Compound  Space group  Case  Theory  Remark  Result
SnSi7Ge8  P1  Sb dopant on a Si site (Sb_Si) (site 2 of 7), 1 in 14  PBE  -  lattice parameter along the a axis 4.058 angstrom; b-axis length 6.962 angstrom; lattice constant c 14.05 angstrom; ⟨d_NN⟩ (dopant site, 4-fold coordination) 2.684 angstrom; volume change per atom 2.430 %
SiO2  P1  N substituting for O (site 5 of 8), 12.5% N  PBEsol  -  lattice parameter along the a axis 4.973 angstrom; b-axis length 7.096 angstrom; lattice constant c 7.232 angstrom; ⟨d_NN⟩ (dopant site, 2-fold coordination) 1.683 angstrom; volume change per atom 2.305 %
HP3-silicon disulfide(110) surface  -  11.7 Å film  PBEsol  -  surface energy 0.70 J m-2
Al2SbAs  P-4m2  neutral As vacancy, 32-atom cell  PBE  doubtful  M_tot per cell 0.410 μB; highest spin moment of any atom 0.015 μB
SrInCdSb2  P3m1  Sn dopant on a Sb site (Sn_Sb) (next to 1 Cd and 3 In), 25% Sn  r²SCAN  -  density of states N(E) averaged over approximately E_F ± 0.4 eV 0.216 states/eV per atom
Li2NiW2O8  P-1  neutral W vacancy (V_W), 26-atom cell  MS2  -  M_tot per cell 4 μB; highest spin moment of any atom 0.914 μB
HfTiGe2  P21/m  (010) surface, 5.7 Å film  PBEsol  doubtful  density of states at the Fermi energy 0.498 states/eV per atom
tungsten disulfide (WS2)  -  2D sheet  PBEsol  -  IP 5.75 eV
Li4B2O5  C2/c  -  LDA  -  calculated energy band gap 4.76 eV
Al4PAs2Sb  R3m  -  MACE-MPA-0 (machine-learned potential)  -  elastic stiffness constant C44 29.68 GPa; Poisson's ratio ν_H in the Hill approximation 0.311; Vickers hardness (empirical model) 4.935 GPa; longitudinal sound speed in the polycrystalline material 5.785 km s⁻¹; S-wave velocity of the polycrystalline material 3.030 km s⁻¹; Debye temperature from elastic constants 350.1 K
HfMoN2  P-6m2  neutral N vacancy (next to 3 Hf and 2 Mo), 32-atom cell  PBEsol  -  density of states N(E) averaged over approximately E_F ± 0.4 eV 0.423 states/eV per atom
MoSTe  P-3m1  neutral Te-on-Mo antisite, under +3% of biaxial strain in the (0001) plane (on the ordered crystal's own axes), 24-atom cell, from the pure elements  rev-vdW-DF2  -  defect formation energy 4.02 eV